First-principles data

* ZnHgCdTe₃ (P3m1): MACE-MPA-0 (machine-learned potential) formation energy -0.38 eV/atom
* Pb5S2Se2Te (C2/m): PBEsol formation energy -0.50 eV/atom
* ZnPt₆W (P4/mmm): SCAN (remark: doubtful: it includes the strain energy of another functional's geometry) formation energy -0.38 eV/atom
* W₃Se₄ (R3̄): MACE-MPA-0 (machine-learned potential) formation energy -0.35 eV/atom